DFT results

AgCu2SbS4 (I-42m); r²SCAN+SOC (remark: The undoped crystal's own electrons and holes change the coefficient by 10 μV/K or more up to 10¹⁹ per cm³ at 300 K, up to 10²⁰ at 600 K and up to 10²⁰ at 900 K, and the second set's often at heavier doping and lower temperature too. Those values, of which some even have their sign reversed, hang on the gap, and on giving electrons and holes the same relaxation time. r2SCAN usually makes a gap too narrow. HSE06 gives these bands a gap of 0.72 eV); undoped conductivity σ divided by scattering time τ at room temperature 0.48 ×10¹⁸ per Ω m s; undoped conductivity σ divided by scattering time τ at 600 K 1.5 ×10¹⁸ per Ω m s; undoped conductivity σ divided by scattering time τ at 900 K 3.4 ×10¹⁸ per Ω m s
CaMgIn4S8 (R3m); HSE06+SOC; σ_aa/τ at zero doping and T = 900 K 0.00082 ×10¹⁸ per Ω m s; undoped electrical conductivity over relaxation time along the c axis at 900 K 0.00091 ×10¹⁸ per Ω m s